Computed values

Task: estimate the DFT (r2SCAN) result for AlGaK₂F₆ [R3̄].
Answer: computed smallest direct band-gap energy E_g,dir 4.96 eV

Q: What does hybrid DFT (HSE06) give for cobalt dititanate [C2/c]?
A: The computed smallest direct band-gap energy E_g,dir is 3.27 eV.

Q: What does hybrid DFT (HSE06) give for MnTl₂NaCl₆ [I4/m]?
A: The computed smallest direct band-gap energy E_g,dir is 1.67 eV and the computed E_g (with SOC) is 1.62 eV.

Q: What does DFT (r2SCAN) give for Ca₂Cl₂S₂O₈ [C2/m]?
A: The computed smallest direct band-gap energy E_g,dir is 2.57 eV.